crystal; space group; case; theory; result
ScCoFeGe2; I-4m2; -2.25% biaxial strain in the (001) plane; LDA; lowest optical-branch frequency at the BZ center (negative for an imaginary mode) 143.4 cm⁻¹
ZnMgNi3W; I4/mmm, tetragonal; -; LDA; calculated E_gap 0.0 eV